compound, case, method, remark, total electron impact ionisation cross-section at 12 eV [Å²], total electron impact ionisation cross-section at 15 eV [Å²], total electron impact ionisation cross-section at 20 eV [Å²], total electron impact ionisation cross-section at 30 eV [Å²], total electron impact ionisation cross-section at 50 eV [Å²], total electron impact ionisation cross-section at 70 eV [Å²]
gaseous SiFCl2Br, name: bromodichlorofluorosilane, binary-encounter-Bethe (BEB) theory on Hartree-Fock orbitals with an ωB97M-V threshold, not checked against measurements, 0.0678, 1.10, 3.92, 8.05, 11.5, 12.3
gaseous GaH3(C2H4), name: (ethylene)trihydridogallium, binary-encounter-Bethe (BEB) theory on Hartree-Fock orbitals with an ωB97M-V threshold, not checked against measurements, 0.521, 1.71, 3.80, 6.76, 9.08, 9.49
gaseous WCl5(NCO), name: pentachloro(isocyanato)tungsten, binary-encounter-Bethe (BEB) theory on Hartree-Fock orbitals with an ωB97M-V threshold, not checked against measurements; Hartree-Fock's electronic state may differ from DFT's, 0.275, 2.12, 7.00, 14.3, 20.7, 22.2
gaseous GaCl3(SMe2), name: trichloro(dimethyl sulfide)gallium, binary-encounter-Bethe (BEB) theory on Hartree-Fock orbitals with an ωB97M-V threshold, not checked against measurements, 0.205, 2.37, 7.03, 13.6, 19.1, 20.2
gaseous Ga(NCO)3, name: tris(isocyanato)gallium, binary-encounter-Bethe (BEB) theory on Hartree-Fock orbitals with an ωB97M-V threshold, not checked against measurements, 0.0735, 0.925, 2.89, 7.23, 11.6, 13.3
gaseous WF4, name: tungsten tetrafluoride, binary-encounter-Bethe (BEB) theory on Hartree-Fock orbitals with an ωB97M-V threshold, not checked against measurements; Hartree-Fock's electronic state may differ from DFT's, 0.206, 0.519, 1.11, 3.33, 5.76, 6.84
gaseous As(OH)3, name: trihydroxyarsine, binary-encounter-Bethe (BEB) theory on Hartree-Fock orbitals with an ωB97M-V threshold, not checked against measurements, 0.138, 0.589, 2.03, 4.63, 7.12, 7.96
gaseous CCl3Br, name: bromotrichloromethane, binary-encounter-Bethe (BEB) theory on Hartree-Fock orbitals with an ωB97M-V threshold, not checked against measurements, 0.315, 1.93, 5.32, 9.99, 13.8, 14.4
gaseous [AlBr3]2, name: aluminium tribromide dimer, binary-encounter-Bethe (BEB) theory on Hartree-Fock orbitals with an ωB97M-V threshold, not checked against measurements, 0.619, 4.45, 11.7, 20.3, 26.3, 26.7